DFT results

CaC2N2Se2 (space group #15) | r²SCAN | calculated energy band gap 3.3 eV
rock-salt MgSe, at 3 gigapascals | HSE06 | calculated energy band gap 2.7 eV [experimental value: MgSe (zinc blende, F-43m) at ambient pressure: band gap = 4.05 eV (300 K)]
LiNbO3-type ZnTiO3, (0001)-plane biaxial strain: +3%, cell clamped out of plane | rev-vdW-DF2 | calculated energy band gap 2.9 eV [experimental value: unstrained ZnTiO3 (R-3): band gap = 3.06 eV]
GaSc3InN5 (gallium scandium indium nitride) (space group #44) | DD-r2SCANH+SOC | calculated energy band gap 2.3 eV